Simulation summary

| Crystal | Space group | Functional | Formation energy [eV per atom] |
|---|---|---|---|
| Eu1 F6 Na3 | R-3 | r2SCAN | -3.3 |
| Co1 Rh2 Zr6 | Amm2 | r2SCAN | -0.4 |